1. 4H-SiC, Cl substituting for C adjacent to vanadium substituting for Si, 4H polytype, charge +3, spin 1/2, on the quasi-cubic site of C and the quasi-cubic site of Si, about Cs symmetry, nucleus: C with 4 Si at 1.85 to 1.89 Å, 3.96 Å from the atom with the most spin, mean of 2 alike: r2SCAN on HSE06 geometries (remark: in a test radical the isotropic part was over 25% off the all-electron value) isotropic ¹³C hyperfine coupling constant 9.62 MHz, axial component b of the carbon-13 hyperfine tensor (A∥ = a + 2b) 1.18 MHz
2. C (Fd-3m), Na on C's site, charge 0, spin 3/2, about Td symmetry, nucleus: C with 3 C at 1.48 Å and 1 Na at 1.90 Å, with the most spin, mean of 4 alike: PBEsol on HSE06 geometries isotropic ¹³C hyperfine coupling constant 17.5 MHz, axial component b of the carbon-13 hyperfine tensor (A∥ = a + 2b) 19.6 MHz, Voronoi spin population of the atom 0.472 electrons